Computed values

According to r²SCAN, Ru₄Cu [Immm] ((001) biaxial strain, ε = -2.4%) has a volume per atom of 12.9 Å³ per atom.